Ca$_2$AtBr$_3$ [R$\bar{3}$m]
functional: r2SCAN shifted to the HSE06 gap with spin–orbit coupling
long-wavelength limit of the optical refractive index n$_∞$: 1.85
electronic dielectric constant: 3.41
RI at 589 nm: 1.90
optical anisotropy Δn in the long-wavelength limit: 0.011
birefringence at 589 nm: 0.010
Abbe coefficient: 25

columbite-type V$_2$MgO$_6$ [Pbcn]
functional: r2SCAN shifted to the HSE06 gap
long-wavelength limit of the optical refractive index n$_∞$: 2.43
electronic dielectric constant: 5.91
RI at 589 nm: 2.57
optical anisotropy Δn in the long-wavelength limit: 0.179
birefringence at 589 nm: 0.218
Abbe coefficient: 13

AuBiGd$_2$O$_6$ [P$\bar{1}$]
functional: r2SCAN shifted to the HSE06 gap
long-wavelength limit of the optical refractive index n$_∞$: 2.36
electronic dielectric constant: 5.56
RI at 589 nm: 2.58
optical anisotropy Δn in the long-wavelength limit: 0.349
birefringence at 589 nm: 0.655
direct absorption onset at α = 1 μm⁻¹: 2.21 eV

Cs2Cu3TiF12 [P21/c]
functional: r2SCAN shifted to the HSE06 gap
long-wavelength limit of the optical refractive index n$_∞$: 1.52
electronic dielectric constant: 2.30
RI at 589 nm: 1.53
optical anisotropy Δn in the long-wavelength limit: 0.052
birefringence at 589 nm: 0.057
Abbe coefficient: 56

Hg$_2$Zn$_2$O$_2$(SeO$_4$)$_2$·H$_2$O [Pbcm]
functional: r2SCAN shifted to the HSE06 gap
long-wavelength limit of the optical refractive index n$_∞$: 1.87
electronic dielectric constant: 3.51
RI at 589 nm: 1.91
optical anisotropy Δn in the long-wavelength limit: 0.070
birefringence at 589 nm: 0.076
Abbe coefficient: 34

Cs$_5$GeAs$_3$ [Pnma]
functional: r2SCAN+rVV10 shifted to the HSE06 gap
long-wavelength limit of the optical refractive index n$_∞$: 2.57
electronic dielectric constant: 6.61
RI at 589 nm: 3.22
optical anisotropy Δn in the long-wavelength limit: 0.490
birefringence at 589 nm: 1.225
direct absorption onset at α = 1 μm⁻¹: 1.54 eV

Ag3Bi7S12 [C2/m]
functional: r2SCAN shifted to the HSE06 gap
long-wavelength limit of the optical refractive index n$_∞$: 3.53
electronic dielectric constant: 12.5
RI at 589 nm: 4.57
optical anisotropy Δn in the long-wavelength limit: 0.215
birefringence at 589 nm: 0.609
direct absorption onset at α = 1 μm⁻¹: 1.64 eV

YSe$_2$H [Pmn2$_1$]
functional: r2SCAN+rVV10 shifted to the HSE06 gap
long-wavelength limit of the optical refractive index n$_∞$: 2.30
electronic dielectric constant: 5.30
RI at 589 nm: 2.45
optical anisotropy Δn in the long-wavelength limit: 0.190
birefringence at 589 nm: 0.272
direct absorption onset at α = 1 μm⁻¹: 3.19 eV

C2H8CdCl2N4S2 [Pmn21]
functional: r2SCAN+rVV10 shifted to the HSE06 gap
long-wavelength limit of the optical refractive index n$_∞$: 1.84
electronic dielectric constant: 3.40
RI at 589 nm: 1.89
optical anisotropy Δn in the long-wavelength limit: 0.251
birefringence at 589 nm: 0.276
Abbe coefficient: 27

Si$_2$SeS$_3$ [Cm]
functional: r2SCAN+rVV10 shifted to the HSE06 gap
long-wavelength limit of the optical refractive index n$_∞$: 2.12
electronic dielectric constant: 4.50
RI at 589 nm: 2.19
optical anisotropy Δn in the long-wavelength limit: 0.236
birefringence at 589 nm: 0.259
Abbe coefficient: 24

Pb$_2$RbP$_5$O$_{15}$ [Pc]
functional: r2SCAN shifted to the HSE06 gap
long-wavelength limit of the optical refractive index n$_∞$: 1.71
electronic dielectric constant: 2.91
RI at 589 nm: 1.73
optical anisotropy Δn in the long-wavelength limit: 0.011
birefringence at 589 nm: 0.012
Abbe coefficient: 50

FeBi$_{25}$O$_{39}$ [P1]
functional: r2SCAN+U shifted to the HSE06 gap
long-wavelength limit of the optical refractive index n$_∞$: 2.35
electronic dielectric constant: 5.51
RI at 589 nm: 2.45
optical anisotropy Δn in the long-wavelength limit: 0.007
birefringence at 589 nm: 0.010
Abbe coefficient: 17

Cs2(AsF6)Cl [R-3m]
functional: r2SCAN shifted to the HSE06 gap
long-wavelength limit of the optical refractive index n$_∞$: 1.47
electronic dielectric constant: 2.16
RI at 589 nm: 1.48
optical anisotropy Δn in the long-wavelength limit: 0.007
birefringence at 589 nm: 0.007
Abbe coefficient: 63

Nb$_2$CaK$_2$O$_7$ [I4/mmm]
functional: r2SCAN shifted to the HSE06 gap
long-wavelength limit of the optical refractive index n$_∞$: 2.01
electronic dielectric constant: 4.06
RI at 589 nm: 2.07
optical anisotropy Δn in the long-wavelength limit: 0.063
birefringence at 589 nm: 0.061
Abbe coefficient: 25

Ru$_2$PtBa$_6$O$_{12}$Cl$_2$ [P$\bar{3}$m1]
functional: r2SCAN shifted to the HSE06 gap
long-wavelength limit of the optical refractive index n$_∞$: 2.02
electronic dielectric constant: 4.08
RI at 589 nm: 2.11
optical anisotropy Δn in the long-wavelength limit: 0.047
birefringence at 589 nm: 0.052
direct absorption onset at α = 1 μm⁻¹: 2.77 eV

BeCdS$_2$ [Pna2$_1$]
functional: r2SCAN shifted to the HSE06 gap
long-wavelength limit of the optical refractive index n$_∞$: 2.29
electronic dielectric constant: 5.24
RI at 589 nm: 2.38
optical anisotropy Δn in the long-wavelength limit: 0.049
birefringence at 589 nm: 0.060
Abbe coefficient: 20

MnCa$_2$S$_3$ [Pnma]
functional: r2SCAN shifted to the HSE06 gap
long-wavelength limit of the optical refractive index n$_∞$: 2.27
electronic dielectric constant: 5.15
RI at 589 nm: 2.38
optical anisotropy Δn in the long-wavelength limit: 0.019
birefringence at 589 nm: 0.027
Abbe coefficient: 15

WMn$_2$MgO$_6$ [P2$_1$/c]
functional: r2SCAN+U shifted to the HSE06 gap
long-wavelength limit of the optical refractive index n$_∞$: 2.19
electronic dielectric constant: 4.80
RI at 589 nm: 2.29
optical anisotropy Δn in the long-wavelength limit: 0.052
birefringence at 589 nm: 0.059
Abbe coefficient: 15

C$_8$H$_{14}$O$_{12}$Zn [P$\bar{1}$]
functional: r2SCAN+rVV10 shifted to the HSE06 gap
long-wavelength limit of the optical refractive index n$_∞$: 1.65
electronic dielectric constant: 2.74
RI at 589 nm: 1.68
optical anisotropy Δn in the long-wavelength limit: 0.373
birefringence at 589 nm: 0.411
Abbe coefficient: 33

Sr$_3$NaBr$_7$ [Cmcm]
functional: r2SCAN+rVV10 shifted to the HSE06 gap
long-wavelength limit of the optical refractive index n$_∞$: 1.74
electronic dielectric constant: 3.03
RI at 589 nm: 1.77
optical anisotropy Δn in the long-wavelength limit: 0.009
birefringence at 589 nm: 0.009
Abbe coefficient: 35

C$_{14}$H$_{20}$O$_5$ [P2$_1$]
functional: r2SCAN+rVV10 shifted to the HSE06 gap
long-wavelength limit of the optical refractive index n$_∞$: 1.67
electronic dielectric constant: 2.78
RI at 589 nm: 1.69
optical anisotropy Δn in the long-wavelength limit: 0.101
birefringence at 589 nm: 0.114
Abbe coefficient: 40

IrSrF$_6$ [R$\bar{3}$]
functional: r2SCAN shifted to the HSE06 gap
long-wavelength limit of the optical refractive index n$_∞$: 1.57
electronic dielectric constant: 2.47
RI at 589 nm: 1.68
optical anisotropy Δn in the long-wavelength limit: 0.026
birefringence at 589 nm: 0.127
direct absorption onset at α = 1 μm⁻¹: 2.20 eV

PuFr$_3$F$_7$ [Cm]
functional: r2SCAN shifted to the HSE06 gap
long-wavelength limit of the optical refractive index n$_∞$: 1.52
electronic dielectric constant: 2.32
RI at 589 nm: 1.53
optical anisotropy Δn in the long-wavelength limit: 0.018
birefringence at 589 nm: 0.020
Abbe coefficient: 72

CsErHgS3 [Cmcm]
functional: r2SCAN+rVV10 shifted to the HSE06 gap
long-wavelength limit of the optical refractive index n$_∞$: 2.28
electronic dielectric constant: 5.19
RI at 589 nm: 2.40
optical anisotropy Δn in the long-wavelength limit: 0.196
birefringence at 589 nm: 0.241
Abbe coefficient: 14